DFT (r2SCAN) gives neutral Cr<sub>Ti</sub> (site 1 of 2) in monoclinic TiCrAgS<sub>4</sub> (space group P2, #3) (28-atom cell, from the pure elements) a formation energy of 2.13 eV.
DFT (LDA) gives neutral v<sub>In</sub> (next to 3 As and 1 P) in rhombohedral Ga<sub>4</sub>In<sub>3</sub>P<sub>4</sub>As<sub>3</sub> (space group R3m, #160) (42-atom cell, from the pure elements) (remark: doubtful: it includes the strain energy of another functional's geometry) a formation energy of 2.86 eV.
DFT (LDA) predicts that neutral v<sub>Y</sub> (6-fold site) in rhombohedral Y<sub>3</sub>Se<sub>2</sub> (space group R-3m, #166) (35-atom cell, Y-rich) (remark: doubtful: it includes the strain energy of another functional's geometry) has a formation energy of 2.13 eV.
DFT (r2SCAN) predicts that neutral Rh<sub>Co</sub> in tetragonal CoRhScSi<sub>2</sub> (space group I-4m2, #119) (25-atom cell, from the pure elements) has a formation energy of -0.91 eV.
hybrid DFT (HSE06) predicts that neutral v<sub>C</sub> (site 7 of 8) in triclinic Ti<sub>3</sub>Hf<sub>5</sub>C<sub>8</sub> (space group P1, #1) (48-atom cell, from the pure elements) (remark: doubtful: it includes the strain energy of another functional's geometry) has a formation energy of 0.65 eV.
r2SCAN+SOC gives neutral Pt<sub>Au</sub> (site 1 of 2) in tetragonal Au<sub>2</sub>PtY (space group I-4m2, #119) (36-atom cell, from the pure elements) (remark: doubtful: it includes the strain energy of another functional's geometry) a formation energy of -0.50 eV.
DFT (r2SCAN) predicts that neutral Al<sub>Zr</sub> in trigonal Al<sub>3</sub>PdCo<sub>2</sub>Zr<sub>3</sub> (space group P31m, #157) (27-atom cell, from the pure elements) has a formation energy of 1.26 eV.
hybrid DFT (HSE06) predicts that neutral Ag<sub>In</sub> (site 2 of 4) in trigonal In<sub>4</sub>Ag<sub>5</sub>Au<sub>3</sub> (space group P3m1, #156) (48-atom cell, from the pure elements) (remark: doubtful: it includes the strain energy of another functional's geometry) has a formation energy of -0.07 eV.
r2SCAN+rVV10 gives neutral Li<sub>i</sub> in monoclinic Cr<sub>2</sub>ScRbO<sub>8</sub> (space group C2/m, #12) (36-atom cell, from the pure elements) (remark: doubtful: it includes the strain energy of another functional's geometry) a formation energy of -2.25 eV.
TM gives neutral v<sub>Ga</sub> (site 2 of 4) in monoclinic Al<sub>4</sub>Ga<sub>4</sub>N<sub>7</sub>P (space group Cm, #8) (32-atom cell, from the pure elements) (remark: doubtful: it includes the strain energy of another functional's geometry) a formation energy of 5.49 eV.
hybrid DFT (HSE06) predicts that neutral H<sub>i</sub> in cubic ZnRh<sub>2</sub>Hf (space group Fm-3m, #225) (32-atom cell, from the pure elements) (remark: doubtful: it includes the strain energy of another functional's geometry) has a formation energy of 0.65 eV.
PET-MAD-S 1.6 (machine-learned potential) predicts that neutral v<sub>Pt</sub> (11-fold site) in tetragonal SnPt<sub>5</sub>P (space group P4/mmm, #123) (28-atom cell, from the pure elements) has a formation energy of 0.65 eV.
SevenNet-0 (machine-learned potential) gives neutral v<sub>Na</sub> (site 2 of 2) in monoclinic ZnNa<sub>2</sub>GeO<sub>4</sub> (space group Pc, #7) (32-atom cell, from the pure elements) a formation energy of 3.55 eV.
r2SCAN+D4+SOC gives a neutral Te vacancy (site 2 of 3) in Zn8S5Te3 (space group Cm) (32-atom cell, from the pure elements) (remark: doubtful: it includes the strain energy of another functional's geometry) a formation energy of 3.06 eV.
hybrid DFT (HSE06) predicts that a neutral Mg vacancy in MgY2HfO6 (space group R3) (40-atom cell, from the pure elements) (remark: doubtful: it includes the strain energy of another functional's geometry) has a formation energy of 9.91 eV.
MACE-MPA-0 (machine-learned potential) gives neutral v<sub>Y</sub> (site 2 of 2) in orthorhombic Y<sub>3</sub>GeTe<sub>2</sub> (space group Immm, #71) (30-atom cell, from the pure elements) a formation energy of 2.31 eV.
DFT (r2SCAN) gives neutral v<sub>Zr</sub> (site 3 of 3) in trigonal Ga<sub>6</sub>Zr<sub>10</sub>N (space group P-31m, #162) (34-atom cell, from the pure elements) a formation energy of 3.73 eV.
MACE-MPA-0 (machine-learned potential) gives neutral v<sub>Li</sub> in cubic In<sub>2</sub>PtLi (space group Fm-3m, #225) (32-atom cell, from the pure elements) a formation energy of 0.28 eV.
DFT (r2SCAN) gives neutral H<sub>i</sub> in monoclinic AgWSr<sub>2</sub>O<sub>6</sub> (space group C2/m, #12) (30-atom cell, from the pure elements) a formation energy of -1.14 eV.
hybrid DFT (HSE06) gives neutral v<sub>Na</sub> in trigonal ThNa<sub>2</sub>F<sub>6</sub> (space group P-31m, #162) (27-atom cell, from the pure elements) (remark: doubtful: it includes the strain energy of another functional's geometry) a formation energy of 8.34 eV.
DFT (r2SCAN) gives a neutral Fe vacancy (site 2 of 3) in Fe7Ir (space group I4/mmm) (32-atom cell, Ir-rich) a formation energy of 2.10 eV.
DFT (r2SCAN) predicts that a neutral Sr vacancy (6-fold site) in Sr4HfO6 (space group R-3c) (44-atom cell, from the pure elements) has a formation energy of 7.06 eV.
DFT-PBEsol predicts that a neutral S interstitial in HgZnS2 (space group Pm) (24-atom cell, from the pure elements) has a formation energy of 1.65 eV.
DFT (r2SCAN) predicts that neutral N<sub>i</sub> in monoclinic Pd<sub>5</sub>Pt (space group C2/m, #12) (36-atom cell, Pt-rich) has a formation energy of 1.38 eV.
DFT (r2SCAN) gives a neutral Cs-on-K antisite in Cs2KInBr4 (space group P2/m) (32-atom cell, from the pure elements) (remark: doubtful: it includes the strain energy of another functional's geometry) a formation energy of 0.13 eV.
PBEsol+D3(BJ) predicts that a neutral I vacancy in LiIO3 (space group P3) (30-atom cell, from the pure elements) (remark: doubtful: it includes the strain energy of another functional's geometry) has a formation energy of 7.19 eV.
DFT (r2SCAN) gives neutral v<sub>Pd</sub> (site 2 of 3) in tetragonal Sn<sub>3</sub>InPd<sub>4</sub>Ba<sub>2</sub> (space group P-4m2, #115) (30-atom cell, from the pure elements) a formation energy of 1.24 eV.
r2SCAN+D3(BJ) gives neutral v<sub>Ag</sub> in tetragonal Ag<sub>2</sub>Pd<sub>5</sub>Te (space group I4mm, #107) (32-atom cell, from the pure elements) a formation energy of 1.07 eV.
MACE-MPA-0 (machine-learned potential) predicts that neutral Ga<sub>N</sub> (next to 2 Al and 2 Ga) in tetragonal Al<sub>2</sub>GaN<sub>3</sub> (space group I-4m2, #119) (54-atom cell, from the pure elements) has a formation energy of 7.07 eV.
r2SCAN+D3(BJ)-ATM gives neutral O<sub>i</sub> in tetragonal Ga<sub>4</sub>PAs<sub>2</sub>Sb (space group P-42m, #111) (32-atom cell, from the pure elements) (remark: doubtful: it includes the strain energy of another functional's geometry) a formation energy of -1.83 eV.
PET-OMat-S (machine-learned potential) gives neutral v<sub>H</sub> (2-fold site) in tetragonal Ti<sub>2</sub>Ca<sub>2</sub>BaH<sub>14</sub> (space group I4/mmm, #139) (38-atom cell, from the pure elements) a formation energy of 0.38 eV.
rev-vdW-DF2 predicts that neutral v<sub>In</sub> (next to 1 Ga, 4 In and 7 Mg) in triclinic GaIn<sub>5</sub>Mg<sub>4</sub> (space group P-1, #2) (30-atom cell, from the pure elements) (remark: doubtful: it includes the strain energy of another functional's geometry) has a formation energy of 0.42 eV.